Computed values

According to scalar-relativistic MP2, a two-atom system of uncharged F and Sn in free space (most stable electronic state found within the spin-unrestricted approach) (remark: unlike r2SCAN's) has a net unpaired electron count at an internuclear distance of 1 Å of 1. According to scalar-relativistic r2SCAN, a two-atom system of uncharged B and Xe in free space (most stable electronic state found within the spin-unrestricted approach) has a net unpaired electron count at an internuclear distance of 1.6 Å of 3, a net unpaired electron count at an internuclear distance of 1.8 Å of 1, a net unpaired electron count at an internuclear distance of 2 Å of 1, a net unpaired electron count at an internuclear distance of 2.2 Å of 1, a net unpaired electron count at an internuclear distance of 2.4 Å of 1 and a net unpaired electron count at an internuclear distance of 2.6 Å of 1. At the scalar-relativistic PBE0 level, a two-atom system of uncharged Be and Os in free space (most stable electronic state found within the spin-unrestricted approach) (remark: unlike r2SCAN's) shows a net unpaired electron count at an internuclear distance of 1 Å of 0.00. At the scalar-relativistic r2SCAN level, an isolated pair of neutral F and Tl atoms (lowest electronic state found, spin-unrestricted) shows a net unpaired electron count at an internuclear distance of 1.2 Å of 0.00, a net unpaired electron count at an internuclear distance of 1.3 Å of 0.00, a net unpaired electron count at an internuclear distance of 1.4 Å of 0.00, a net unpaired electron count at an internuclear distance of 1.5 Å of 0.00, a net unpaired electron count at an internuclear distance of 1.6 Å of 0.00 and a net unpaired electron count at an internuclear distance of 1.8 Å of 0.00. According to scalar-relativistic CCSD(T), an isolated pair of neutral Co and As atoms (lowest electronic state found, spin-unrestricted) (remark: unlike r2SCAN's) has a net unpaired electron count at an internuclear distance of 1.2 Å of 0.00, a net unpaired electron count at an internuclear distance of 1.6 Å of 0.00, a net unpaired electron count at an internuclear distance of 1.8 Å of 0.00 and a net unpaired electron count at an internuclear distance of 2 Å of 2. According to scalar-relativistic MP2, a two-atom system of uncharged Zr and Bi in free space (most stable electronic state found within the spin-unrestricted approach) (remark: unlike r2SCAN's) has a net unpaired electron count at an internuclear distance of 2 Å of 1. At the scalar-relativistic ωB97M-V level, a two-atom system of uncharged W and Tl in free space (most stable electronic state found within the spin-unrestricted approach) (remark: unlike r2SCAN's) shows a net unpaired electron count at an internuclear distance of 1.1 Å of 1. At the scalar-relativistic Hartree-Fock level, an isolated pair of neutral Na and Y atoms (lowest electronic state found, spin-unrestricted) (remark: unlike r2SCAN's) shows a net unpaired electron count at an internuclear distance of 1.3 Å of 2, a net unpaired electron count at an internuclear distance of 1.5 Å of 0.00 and a net unpaired electron count at an internuclear distance of 3 Å of 2.